Simulation summary

When monoclinic NbRbCl6 (space group C2/c, #15) is calculated with r²SCAN+rVV10, the bulk modulus B_0 is 16 GPa. We ran r²SCAN on monoclinic BiInPd4 (space group C2/m, #12) and found that its bulk resistivity times mean free path along the axis where the product is largest is 14.1 ×10⁻¹⁶ Ω m². We ran r²SCAN on orthorhombic ZrInAuS3 (space group Cmcm, #63) and found that its elastic stiffness constant C11 is 104 GPa, its elastic stiffness constant C12 is 37.3 GPa, its elastic stiffness constant C13 is 37.0 GPa, its elastic stiffness constant C22 is 63.4 GPa, its elastic stiffness constant C23 is 45.9 GPa and its elastic stiffness constant C33 is 168 GPa. When monoclinic C5H8CuO5 (space group P2_1/c, #14) is calculated with r²SCAN+rVV10, the bulk modulus B_0 is 25 GPa.